DFT results

| formula | system | method | remark | result |
|---|---|---|---|---|
| Ru(CO)2 adsorbed on Ru(0001) | - | rev-vdW-DF2 | - | net Bader charge on the adsorbate -0.89 e; work function change on adsorption (one adsorbate per 1.02 nm²) -0.07 eV; highest harmonic wavenumber of the adsorbate 1517 cm-1 |
| Co(CO)3(NO) adsorbed on the clean Ir(111) surface | 0.98 intact molecules per nm² | rev-vdW-DF2 | the same calculation in r2SCAN+rVV10 missed its lab check; at best metastable, as a reacted form is lower in r2SCAN+rVV10 | adsorption energy (negative if bound) -3.19 eV |